Simulation summary

Zr2Te3 (zirconium telluride) (space group R-3, no. 148), (0001) surface plane; r²SCAN; WF: 3.5 eV
Bi10Te3 (space group R-3m), (0001) surface; r2SCAN+D4; WF: 4.0 eV
ScMg3Pt4 (space group Pmma), (221) surface; r²SCAN; WF: 4.2 eV
intermetallic RhCu2Ga7 (space group P4/mnc, no. 128), (110) surface plane; r²SCAN; WF: 4.2 eV
intermetallic Ti2Nb3Mo4 (space group P-3m1, no. 164), (0001) surface plane; r2SCAN+rVV10; WF: 3.9 eV
AlB2-type ScB2 (space group P6/mmm), (0001) surface; r²SCAN; WF: 3.3 eV; vs experiment: ScB2 (P6/mmm): work function 2.8 eV (Richardson value, stabilized emission, thermionic emission)
Fe2TiGa (space group Fm-3m), (110) surface; r²SCAN; WF: 4.3 eV
Mg5Cd6 (space group Cmmm), (111) surface; r²SCAN; WF: 3.9 eV